DFT results

TlBiF4 in Immm; HSE; computed bandgap 4.33 eV
Na₂As₂SeS₃ in P1; r²SCAN; computed bandgap 1.69 eV